DFT results

With HSE06, we obtain for a Si dangling bond (backed by three Si, a centre of the Pb family) with added O near the interface of Si(001)/Si$_{4}$O$_{5}$N$_{2}$ interface (located in Si, interface 1 at a distance of 0.9 Å) (remark: one site in one model; the site was built around H, so may be tight; a lower structure may be missing; the passivant also bonds to other atoms; its rebonding leaves an atom further out short of a bond; not checked against measurements) a passivation reaction energy (negative if exothermic) exchanging atoms with O2 molecules (Fermi level at mid-gap of Si) of -3.58 eV and a passivation reaction energy (negative if exothermic) from H2O, releasing H2 (Fermi level at mid-gap of Si) of -0.96 eV.
Calculations on a regular Si-Si bond with added O near the interface of SiO2 on Si(001) (0.2 Å into the amorphous SiO2 from interface 2) with r2SCAN (remark: one site in one model; not checked against measurements) yield a passivation reaction energy (negative if exothermic) exchanging atoms with O2 molecules (Fermi level at mid-gap of Si) of -4.21 eV and a passivation reaction energy (negative if exothermic) from H2O, releasing H2 (Fermi level at mid-gap of Si) of -1.73 eV.